The (010) facet of FeCr₂S₄ (iron chromium sulfide) in C2/m, No. 12 (7.8 Å thick layer) was studied in r2SCAN (remark: doubtful: the cell isn't fully relaxed), where its surface energy σ equals -0.18 J/m^2.